DFT results

formula; case; theory; remark; result
AlFI₃/Al₃Ta(110) (Al-terminated); -; rev-vdW-DF2; "an adsorbate has partly split; some starts fell apart, so it may be short-lived"; "net Bader charge on the adsorbate -1.51 e; work function change on adsorption (one adsorbate per 1.4 nm²) 0.81 eV; highest harmonic wavenumber of the adsorbate 737 cm-1"
EtNH2 adsorbed on hydroxylated monoclinic ZrO2(-111), with 4.5 bridging OH per nm²; coverage 0.75 per nm², intact; r2SCAN+rVV10; -; "net Bader charge on the adsorbate 0.05 e; vacuum level shift on adsorption -0.38 eV"
CH2CH adsorbed on Mo(110); -; rev-vdW-DF2; some starts fell apart, so it may be short-lived; "net Bader charge on the adsorbate -1.00 e; work function change on adsorption (one adsorbate per 1.12 nm²) -0.27 eV; highest harmonic wavenumber of the adsorbate 2956 cm-1"
P(OMe)3 adsorbed on α-cristobalite SiO2(101) with 4.9 single silanols per nm²; 0.61 intact molecules per nm²; r2SCAN+rVV10; -; "net Bader charge on the adsorbate 0.05 e; vacuum level shift on adsorption -0.73 eV"
cyclic adsorbate cyclo[CCH(O)CH₂CH₂CCHCHCH] on a Rh(211) slab; -; rev-vdW-DF2; -; "net Bader charge on the adsorbate -0.84 e; work function change on adsorption (one adsorbate per 1.07 nm²) -0.79 eV; highest harmonic wavenumber of the adsorbate 3051 cm-1"
Ti(N(CH3)2)2 adsorbed on Si/Ti-terminated C54-TiSi2(131) (axes a < b < c); -; rev-vdW-DF2; -; "net Bader charge on the adsorbate 0.20 e; work function change on adsorption (one adsorbate per 1.11 nm²) -1.10 eV; highest harmonic wavenumber of the adsorbate 3001 cm-1"
Sc(CH3NC(CH3)NCH2)(Me-amd) adsorbed on Sc/Si-terminated ScSi(010) (axes c < a < b); Me-amd: N,N'-dimethylacetamidinate; rev-vdW-DF2; -; "net Bader charge on the adsorbate -1.23 e; work function change on adsorption (one adsorbate per 1.6 nm²) -0.24 eV; highest harmonic wavenumber of the adsorbate 3049 cm-1"
NH2 adsorbed on Ru(0001) precovered with 0.6 cymene per nm²; 1.59 nm² cell, cymene: p-cymene; rev-vdW-DF2; -; "net Bader charge on the adsorbate -0.34 e; work function change on adsorption -0.21 eV; highest harmonic wavenumber of the adsorbate 3405 cm-1"
CH3CH2CH2C adsorbed on Co(0001); -; rev-vdW-DF2; -; "net Bader charge on the adsorbate -0.42 e; work function change on adsorption (one adsorbate per 0.85 nm²) -0.66 eV; highest harmonic wavenumber of the adsorbate 3008 cm-1"
Ir(C₂H₄)(acac) on Ir(211); acac: acetylacetonate; rev-vdW-DF2; -; "net Bader charge on the adsorbate -0.39 e; work function change on adsorption (one adsorbate per 1.82 nm²) -0.70 eV; highest harmonic wavenumber of the adsorbate 3047 cm-1"
ZrCl₄ on Si(110) terminated by one H atom per surface Si atom; 0.80 intact molecules per nm²; r2SCAN+rVV10; -; "net Bader charge on the adsorbate -0.02 e; vacuum level shift on adsorption 0.12 eV"
AlMe2Cl adsorbed on diamond(111), with one H on each top C atom; 1.14 intact molecules per nm²; r2SCAN+rVV10; -; "net Bader charge on the adsorbate -0.02 e; vacuum level shift on adsorption 0.20 eV"
adsorbed cyclo[CH₂CH₂CH₂CH₂CH₂CH] on the Al-terminated Al₃Ti(110) surface; -; rev-vdW-DF2; -; "net Bader charge on the adsorbate -0.73 e; work function change on adsorption (one adsorbate per 1.4 nm²) -0.04 eV; highest harmonic wavenumber of the adsorbate 2952 cm-1"
Ta(NH)Br adsorbed on N-terminated ε-TaN(10-11); -; rev-vdW-DF2; -; "net Bader charge on the adsorbate -0.34 e; work function change on adsorption (one adsorbate per 1.12 nm²) 0.30 eV; highest harmonic wavenumber of the adsorbate 3332 cm-1"
CH₃C(O)N adsorbed on the Ni (111) facet; -; rev-vdW-DF2; -; "net Bader charge on the adsorbate -0.81 e; work function change on adsorption (one adsorbate per 0.85 nm²) -0.65 eV; highest harmonic wavenumber of the adsorbate 3065 cm-1"
N/m-HfO₂(001), hydroxylated, 7.6 bridging OH nm⁻²; 0.95/nm² coverage; r2SCAN+rVV10; a bond of the surface opens; "net Bader charge on the adsorbate -0.60 e; vacuum level shift on adsorption 0.00 eV; magnitude of the adsorbate's Hirshfeld spin moment 0.51 μB"